Simulation summary

r²SCAN+rVV10 gives a 5-atom Ti cluster on bare TiC(100) (unreacted with the surface) (remark: this method missed its lab check; rests on an intact structure that is metastable against reacting with the surface) an energy of the heaped or upright form less the flat-lying form of 0.70 eV.

PBEsol on rescaled r²SCAN geometries predicts that the H(i) defect in Al2Cu (space group I4/mcm) (H at its most stable position, relative to H2 gas) (remark: not checked against measurements) has a solution energy without ZPE correction of 0.32 eV and a ΔE_sol (with r2SCAN ZPE correction) of 0.38 eV.

r²SCAN+rVV10 predicts that single W atom on freestanding 1H-MoSe2 monolayer with one Se vacancy in the top Se layer (at the saddle point for penetration through the sheet) has a z (mid-plane of the sheet = 0) of -3.01 Å, a Bader charge of W of 0.74 e, a Hirshfeld magnetic moment of W of 3.46 μB, a total spin magnetic moment of 4 μB, a minimum W–Se separation of 2.42 Å and a sheet distortion energy (E_dist) of 0.37 eV.

ωB97M-V//r²SCAN+rVV10 predicts that the reaction Ti* + 4 F* + 4 SiCl4(g) → Ti vacancy + TiCl4(g) + 4 SiFCl3(g) at a top Ti atom (originally bonded to 4 O and 2 F) on fluorinated anatase TiO2(101) (10.3 F nm⁻²) (A = 1.16 nm² per surface cell) (remark: r2SCAN+rVV10 missed its lab check on which materials etch) has an overall reaction energy per atom removed of 2.49 eV.

RPBE//r²SCAN+rVV10 predicts that the reaction SiH3* → SiH* + H2(g) (elimination from an adsorbed fragment; the group's H leaves with one of its own H atoms) at the two atoms of one dimer (Ge-SiH3 and Ge-H) on otherwise H-covered Si(001)-2×1 (2.36 nm² cell) (remark: not checked against measurements; other bonds change too) has a reverse barrier height with respect to the products in their adsorbed state of 0.29 eV.

B2GP-PLYP-D3(BJ)//ωB97X-D3(BJ) predicts that the gas-phase dissociation Hf(EtCp)(NMe2)3 → Hf(EtCp)(NMe2)2 + NMe2 (remark: not checked against measurements) has a bond cleavage energy at 0 K of 3.97 eV.

RPBE//r²SCAN+rVV10 predicts that the reaction O-H* + SiMe3Cl + pyridine → O-SiMe3* + pyridine·HCl (first ligand exchange) on α-cristobalite SiO2(101) with 4.9 single silanols per nm² (1.63 nm² cell) (remark: r2SCAN+rVV10 missed its lab check on barriers) has an energy barrier measured from the adsorbed state of 1.62 eV, an E_TS relative to separated reactants of 1.48 eV, a reverse barrier height with respect to the products in their adsorbed state of 1.13 eV and an overall barrier height, largest energy difference between any state and a later, higher one, counting desorption of 1.62 eV.

r²SCAN with semicore states predicts that an O atom (bonded to 3 In and 1 Ga at 1.95 to 2.20 Å) in a-InGaZnO4 (cooling rate 270 K/ps) (defect-free, melt-quenched sample 1) (remark: such values missed their lab check; a learned potential made the glass) has a ¹⁷O quadrupole coupling C_Q (eQV_zz/h) of 1.09 MHz.

ωB97M(2)//PBE0-D3(BJ) gives the gas-phase reaction TeMe(iPr) → TeMe + iPr (remark: spin-orbit coupling is treated only roughly) a bond dissociation enthalpy at 298 K of 211.6 kJ/mol.

r²SCAN ΔSCF on HSE06 geometries gives an O atom (bonded to 4 Al at 1.77 to 2.11 Å; 4.1 Å from the defect's centre; 4.5 Å into the amorphous Al2O3 from the interface) at an O vacancy (charge +2; 0.4 Å into the amorphous Al2O3 from the interface) in a stack of amorphous Al2O3 on amorphous InGaZnO4 (remark: atoms' shifts narrowly missed their lab check; one small model of the interface; includes a wider rearrangement of the stack; atoms move off their sites) an O 1s core-level shift (CLS) referenced to the same atom in the defect-free cell of 1.49 eV.

DLPNO-CCSD(T)/CBS//B3LYP-D4 plus ωB97M-V/SMD solvation gives Si–N bond cleavage by F⁻ in the silicon nitride cluster model Si(NHSiH3)2F-NHSiH3 in aqueous solution (3 added explicit waters, c(etchant) = 1 mol/L, along the associative path) (remark: this method missed its lab check) a Gibbs energy ΔG at 25 °C of the third intermediate (an adduct) referenced to infinitely separated reactants of 57.9 kJ/mol, a ΔG(INT4) vs. separated reactants (adduct, 25 °C) of 53.4 kJ/mol, a TS4 Gibbs energy ΔG referenced to the separate reactants at 25 °C (Si–N bond rupture) of 54.2 kJ/mol and a ΔG of the product complex vs. separated reactants (25 °C) of -17.0 kJ/mol.

DFT (r2SCAN) predicts that InGaZnO4 (R3m) containing 3.1×10²¹ cm⁻³ of Ta_In defects (25% of In sites) (Ga and Zn on separate crystal planes, periodically arranged neutral dopants, cell fixed to the undoped r2SCAN one, spin-orbit interaction omitted) (remark: not checked against measurements; its carriers are neither clearly free nor bound) has a net magnetisation per impurity atom of 0.95 μB, a local magnetic moment of Ta of 0.68 μB and a magnetic moment on the neighbours of Ta of -0.02 μB.

ωB97M-V with measured sublimation enthalpies and rev-vdW-DF2's formation energy of the solid predicts that the reaction 2 RuCl4(g) + 14 SiH2I2(g) → Ru2Si3(s) + 7 SiI4(g) + 4 SiCl2(g) + 14 H2(g) (remark: this method missed its lab check) has a reaction enthalpy at 298 K of -9.62 eV.

r²SCAN+rVV10//rev-vdW-DF2 gives Hf3P (space group P42/n) (remark: not checked against measurements) a formation energy (from solid Hf and black phosphorus) of -0.88 eV atom⁻¹.

DFT (r2SCAN) predicts that an O atom (neighbours Ga at 1.84 Å (which has 3 O), Ga at 1.86 Å (4 O), Zn at 1.97 Å (4 O); 2.79 Å from the defect) at an O vacancy (charge +1; the missing O was bonded to 2 Ga and 1 Zn; nearest metals Ga at 1.6 Å, Zn at 2.0 Å, Ga at 2.5 Å, Zn at 2.9 Å and Ga at 3.1 Å) in a-Ga-Zn-O (cation ratio Ga:Zn = 2:1) (remark: not checked against measurements; a learned potential made the glass; this form is never the stable one in HSE06) has an isotropic component of the ¹⁷O hyperfine tensor of -60.7 MHz, a principal ¹⁷O hyperfine coupling constant of smallest magnitude of -51.5 MHz, an intermediate-magnitude principal value of the ¹⁷O hyperfine tensor of -52.0 MHz and a largest-magnitude principal value of the ¹⁷O hyperfine tensor of -78.7 MHz.

rev-vdW-DF2 gives Mo(CO)3 adsorbed on the Mo(110) surface a net Bader charge of the adsorbate of -2.53 e, a change in work function due to adsorption of one adsorbate per 1.12 nm² of 0.06 eV and a harmonic ν_max of the adsorbate of 1316 cm^-1.